DFT results

With HSE06, we obtain for FrBiPo2 (R-3m) a theoretical bandgap of 0.82 eV. Calculations on Ni2Sb2Te5 (P3) with r2SCAN yield a formation energy from the elements of -0.15 eV atom⁻¹. With r2SCAN, we obtain for ZrCoNi4 (F-43m) a K_0 of 194 GPa. Calculations on Sc4B3Bi (Cmme) with r2SCAN yield a formation energy from the elements of -0.69 eV atom⁻¹.